Simulation summary

GGA-PBEsol gives Ag substituting for Zn in ZnAl2GeN4 in I-42m (1 in 5) a net spin moment of the cell of 1 μB and a largest spin moment on one atom of 0.222 μB. LDA predicts that V5Pd7 in C2/m (remark: doubtful: it includes the strain energy of another functional's geometry) has a formation energy of -0.24 eV per atom. HSE predicts that SnPtO4 in Cmmm has a computed band gap of 1.44 eV. MACE-MPA-0 (machine-learned potential) predicts that Ca2GeAs2 in Cmc21 has a formation energy of -0.81 eV per atom. SG4 gives a (0001)-oriented Sn3Au2 surface in P6_3/mmc, #194 (6.6 Å film) a work function of 3.90 eV. HSE predicts that a neutral F interstitial in BiHgCsF6 in P312, #149 (27-atom cell) has a computed widest gap near the Fermi level of 3.159 eV, a computed gap between filled and empty levels of 1.395 eV, a net spin moment of the cell of 1 μB and a largest spin moment on one atom of 0.194 μB. HISS gives a (010)-oriented FeSbSe surface in P2_1/c, #14 (12.1 Å film) a computed smallest direct gap of 1.392 eV. r²SCAN gives InZnScLa in P4_2/mmc, #131 a density of states within about 0.4 eV of the Fermi level of 0.831 states/eV per atom, a shear modulus (Hill average) of 21.09 GPa, a Young's modulus (Hill average) of 56.23 GPa, an elastic constant C11 of 108.0 GPa, an elastic constant C12 of 17.12 GPa and an elastic constant C13 of 47.50 GPa. PET-MAD-S 1.6+D3(BJ) (machine-learned potential) gives TiHf3S5Se3 in Cm, #8 a shear modulus (Hill average) of 23.12 GPa, a Young's modulus (Hill average) of 56.99 GPa and a Poisson's ratio (Hill average) of 0.233. r2SCAN+D3(BJ)-ATM predicts that Zn replacing In (site 1 of 3) in Ga3In3B2As8 in Pm, #6 (1 in 6) has a computed gap between filled and empty levels of 0.000 eV. r2SCAN+rVV10 predicts that neutral In on the Pd site in In2PdRh3Y2 in P3m1, #156 (32-atom cell) has a density of states within about 0.4 eV of the Fermi level of 0.550 states/eV per atom. rVV10 gives a neutral Ta vacancy defect (site 4 of 4) in WTa4Te10 in Cm, #8 (45-atom cell, from the pure elements) a formation energy of 2.15 eV. r2SCAN+SOC gives BiPd9Nb2 in P4/mmm, #123 a density of states within about 0.4 eV of the Fermi level of 0.662 states/eV per atom. HSE predicts that a neutral Ga vacancy (site 2 of 3) in Ca2Zn3Ga4Sn in P-4m2 (30-atom cell, from the pure elements) (remark: doubtful: it includes the strain energy of another functional's geometry) has a formation energy of 1.26 eV. GGA-PBEsol gives Ga replacing Ge (site 3 of 3) in NiCo7SiGe3 in Pm, #6 (1 in 6) a lattice constant a of 4.910 Å, a lattice constant b of 3.749 Å, a lattice constant c of 7.116 Å, a mean distance from the doped site to its 10 nearest neighbours of 2.443 Å and a change in volume per atom of -0.007 %. HSE predicts that a (110)-oriented SnIn2S surface in I-42d, #122 (6.6 Å film) has a computed smallest direct gap of 0.710 eV. GGA-PBEsol gives K2CsI2Br in Cmmm, #65 a formation energy of -1.69 eV per atom. GGA-PBEsol gives MgCa2AsSb in Cmc2_1, #36 a volume of 27.1 Å³ per atom. r²SCAN gives a (010)-oriented ZrIn2F6 surface in C2/m, #12 (7.7 Å film) an ionization energy of 6.69 eV. BEEF-vdW predicts that Al4Ga2CdLa in P4/mmm, #123 has a formation energy of -0.16 eV per atom. r2SCAN+rVV10 gives Pd replacing Ru (site 3 of 4) in Ru3NbTi2 in P4/mmm, #123 (4.17% Pd) (remark: doubtful: the cells may differ in a second way, such as a distortion that only some of them made, so their differences needn't come from the stated change) a density of states within about 0.4 eV of the Fermi level of 0.598 states/eV per atom. LDA predicts that a (11-20)-oriented Al4GaAg2 surface in R-3m, #166 (7.5 Å film) has a work function of 4.41 eV. r²SCAN gives Al5Co6Ti in Cmmm, #65 a computed band gap of 0.00 eV. LDA predicts that Al replacing Sn (site 3 of 8) in Sn8Ge7Si in P1, #1 (1 in 16) has a substitution energy of -0.03 eV. PET-OMat-S (machine-learned potential) predicts that GeSi13 in Cm, #8 has a shear modulus (Hill average) of 59.36 GPa, a Young's modulus (Hill average) of 144.4 GPa, a Poisson's ratio (Hill average) of 0.217 and a Vickers hardness (empirical estimate) of 8.964 GPa. WC gives the (110) surface of Hf2ZrCoCu2Al3 in Amm2 (3.7 Å film) (remark: doubtful: it includes the strain energy of another functional's geometry) a surface energy of 2.42 J/m². WC gives Hf replacing Ti (site 3 of 3) in Ti3SiO8 in Pm, #6 (1 in 6) (remark: doubtful: it includes the strain energy of another functional's geometry) a substitution energy of -0.88 eV. N12 predicts that a (001)-oriented GaAgCa2N surface in P2_1/m, #11 (22.1 Å film) (remark: doubtful: it includes the strain energy of another functional's geometry) has a surface energy of 0.58 J/m². HSE predicts that a (100)-oriented AgPdZr surface in I4mm, #107 (8.7 Å film) has a computed band gap of 0.00 eV. SG4 gives Ni4Ti7Sc in Cm, #8 (close pair) (remark: doubtful: it includes the strain energy of another functional's geometry) an interaction energy of the pair (negative for attraction) of -0.388 eV. r2SCAN+D3(BJ) gives VMg2I6 in P-1, #2 a lattice constant a of 4.128 Å, a lattice constant b of 8.369 Å and a lattice constant c of 9.307 Å. GGA-PBEsol gives a (10-10)-oriented Al2CuRu3 surface in P-3m1, #164 (14.5 Å film) a density of states within about 0.2 eV of the Fermi level of 0.860 states/eV per atom.